Simulation summary

* single ruthenium atom on free-standing graphene with a divacancy whose 4 rim atoms alternate N, O, N, ..., in its adsorbed configuration: r2SCAN+rVV10 (remark: this method missed its lab check) distance from the sheet's mid-plane 0.30 angstrom
* one Ga atom on substrate-free monolayer 1H-WS2 with one vacant W site, in its adsorbed configuration: r2SCAN+rVV10 (remark: this method missed its lab check) distance from the sheet's mid-plane 0.00 angstrom
* single Cr atom on freestanding 1H-phase MoSe2 monolayer with two Se vacancies on opposite faces at nearest sites, in its adsorbed configuration: r2SCAN+rVV10 (remark: this method missed its lab check) distance from the sheet's mid-plane 2.16 angstrom
* one tin atom on an unsupported, defect-free monolayer of 1H-WS2, in its adsorbed configuration: r2SCAN+rVV10 (remark: this method missed its lab check) distance from the sheet's mid-plane 4.12 angstrom
* Rh on free-standing pristine 1L 1H-MoS2 under +2% biaxial strain (tensile), in its adsorbed configuration: r2SCAN+rVV10 (remark: this method missed its lab check) distance from the sheet's mid-plane 2.68 angstrom
* one Ir adatom on free-standing monolayer h-BN with a tetravacancy (one N and its three neighbours removed) whose 6 rim atoms each hold one H, at the saddle point for penetration through the sheet: r2SCAN+rVV10 distance from the sheet's mid-plane 0.33 angstrom, net Bader charge of Ir -0.11 e, Hirshfeld magnetic moment of Ir 0.77 μ_B, total magnetic moment 1 μ_B, shortest Ir-N distance 2.04 angstrom, shortest Ir-B distance 2.22 angstrom
* one K atom on free-standing monolayer 1T-HfS2 with two S vacancies, one in each face and as close as they can be, where it lands: r2SCAN+rVV10 (remark: this method missed its lab check) distance from the sheet's mid-plane 3.34 angstrom
* one Li atom on free-standing monolayer h-BN with a single B vacancy whose 3 rim atoms are replaced by O, where it lands: r2SCAN+rVV10 (remark: this method missed its lab check) distance from the sheet's mid-plane 1.20 angstrom
* one molybdenum atom on an unsupported, defect-free monolayer of 1H-MoTe2, in the ground-state configuration: r2SCAN+rVV10 distance from the sheet's mid-plane 0.00 angstrom, net Bader charge of Mo 0.59 e, Hirshfeld magnetic moment of Mo 0.00 μ_B, total magnetic moment 0 μ_B, shortest Mo–Mo interatomic distance 2.60 angstrom, shortest Mo-Te distance 2.70 angstrom
* one In atom on free-standing pristine monolayer 1T-TiS2, at the transition state for passing through: r2SCAN+rVV10 distance from the sheet's mid-plane 0.00 angstrom, net Bader charge of In 1.17 e, Hirshfeld magnetic moment of In 0.04 μ_B, total magnetic moment 3 μ_B, shortest In-S distance 2.41 angstrom, shortest In-Ti distance 2.62 angstrom
* single Co adatom on freestanding graphene with one C vacancy, lattice expanded 4% in both in-plane directions, in its adsorbed configuration: r2SCAN+rVV10 (remark: this method missed its lab check) distance from the sheet's mid-plane 0.79 angstrom
* one cesium atom on an unsupported, defect-free monolayer of 1H-WS2, at the saddle point for penetration through the sheet: r2SCAN+rVV10 distance from the sheet's mid-plane 0.00 angstrom, net Bader charge of Cs 0.55 e, Hirshfeld magnetic moment of Cs 0.10 μ_B, total magnetic moment 1 μ_B, shortest Cs-W distance 2.43 angstrom, shortest Cs-S distance 2.70 angstrom
* one Co atom on free-standing pristine monolayer h-BN, at 4% biaxial tension, in its adsorbed configuration: r2SCAN+rVV10 (remark: this method missed its lab check) distance from the sheet's mid-plane 1.76 angstrom
* lone Al atom on free-standing graphene with a six-atom hole made by deleting a single ring, in its adsorbed configuration: r2SCAN+rVV10 (remark: this method missed its lab check) distance from the sheet's mid-plane 0.00 angstrom
* Bi single atom on freestanding 1H-MoS2 (monolayer) with a 21.8° tilt grain boundary of 5-7 dislocation cores and Mo-Mo bonds, at the saddle point for penetration through the sheet: r2SCAN+rVV10 distance from the sheet's mid-plane 0.74 angstrom, net Bader charge of Bi 0.51 e, Hirshfeld magnetic moment of Bi 0.01 μ_B, total magnetic moment 1 μ_B, shortest Bi-S distance 2.52 angstrom, shortest Bi-Mo distance 2.61 angstrom
* one Cd atom adsorbed on free-standing monolayer graphene with a pentagon-heptagon grain boundary of tilt angle 21.8°, in its adsorbed configuration: r2SCAN+rVV10 (remark: this method missed its lab check) distance from the sheet's mid-plane 3.36 angstrom
* Al on free-standing pristine 1L 1H-MoS2 under +6% biaxial strain (tensile), in its adsorbed configuration: r2SCAN+rVV10 (remark: this method missed its lab check) distance from the sheet's mid-plane 3.18 angstrom
* single titanium atom on free-standing graphene with a divacancy whose 4 rim atoms alternate N, O, N, ..., at the saddle point for penetration through the sheet: r2SCAN+rVV10 distance from the sheet's mid-plane 0.00 angstrom, net Bader charge of Ti 1.50 e, shortest Ti-N distance 1.97 angstrom, shortest Ti-O distance 1.98 angstrom, deformation energy, E_def, of the 2D sheet 0.86 eV
* lone gallium adatom on suspended monolayer 1H-MoS2 with one Mo vacancy and its entire first S coordination shell of six atoms also vacant, in its adsorbed configuration: r2SCAN+rVV10 (remark: this method missed its lab check) distance from the sheet's mid-plane 0.00 angstrom
* Ru (single atom) / free-standing pristine 1L 1T-PtS2, in its adsorbed configuration: r2SCAN+rVV10 (remark: this method missed its lab check) distance from the sheet's mid-plane 2.35 angstrom
* one Mg atom on substrate-free graphene with a complex of one C vacancy and 3 N substitutionals on its rim sites, at the saddle point for penetration through the sheet: r2SCAN+rVV10 distance from the sheet's mid-plane 0.05 angstrom, net Bader charge of Mg 1.70 e, Hirshfeld magnetic moment of Mg 0.00 μ_B, total magnetic moment 0 μ_B, shortest Mg-N distance 1.79 angstrom, deformation energy, E_def, of the 2D sheet 2.02 eV
* one Mo atom on free-standing monolayer 1H-MoSe2 with two Se vacancies, one in each face and as close as they can be, at the transition state for passing through: r2SCAN+rVV10 distance from the sheet's mid-plane 0.41 angstrom, net Bader charge of Mo 0.18 e, Hirshfeld magnetic moment of Mo 0.00 μ_B, total magnetic moment 0 μ_B, shortest Mo–Mo interatomic distance 2.22 angstrom, shortest Mo-Se distance 2.83 angstrom
* lone silver adatom on suspended monolayer 1H-WSe2 with one W vacancy and its entire first Se coordination shell of six atoms also vacant, in its adsorbed configuration: r2SCAN+rVV10 (remark: this method missed its lab check) distance from the sheet's mid-plane 0.00 angstrom
* lone rhodium (Rh) atom on free-standing monolayer h-BN with an isolated B vacancy, lattice stretched 2% in both in-plane directions, at the saddle point for penetration through the sheet: r2SCAN+rVV10 distance from the sheet's mid-plane 0.02 angstrom, net Bader charge of Rh 0.82 e, Hirshfeld magnetic moment of Rh 0.00 μ_B, total magnetic moment 0 μ_B, shortest Rh-N distance 1.82 angstrom, deformation energy, E_def, of the 2D sheet 0.61 eV